Calculated properties

When the gas-phase reaction [IrCl(CO)2]2 → 2 IrCl(CO)2 is calculated with r²SCAN-D4//PBE0-D3(BJ) (remark: not checked against measurements), the Δ_dissH(298 K) is 218.0 kJ mol⁻¹.